{"formula": "Ca3Al4Zn2", "sg": "P-62m, No. 189", "xc": "GGA-PBEsol", "volume [Å³ per atom]": 21.1}
{"formula": "TaNiCu", "sg": "P-6m2, No. 187", "xc": "r²SCAN", "lattice constant a [Å]": 4.155, "lattice constant c [Å]": 2.630, "density [g/cm³]": 12.80, "mean distance to the nearest neighbour [Å]": 2.476}
{"formula": "Zr4CuGa", "sg": "I422", "xc": "r²SCAN", "lattice constant a [Å]": 6.878, "lattice constant c [Å]": 4.977, "density [g/cm³]": 7.027, "mean distance to the nearest neighbour [Å]": 2.753, "mean distance from Cu to its 2 nearest neighbours [Å]": 2.489}
{"formula": "ScCuCoGa", "sg": "F-43m, No. 216", "xc": "r²SCAN", "remark": "doubtful: a missing or small moment may come from starting with too little spin, or none", "density [g/cm³]": 7.179, "mean distance to the nearest neighbour [Å]": 2.612, "lattice constant a [Å]": 6.031, "mean distance from the Cu site to its 8 nearest neighbours [Å]": 2.612}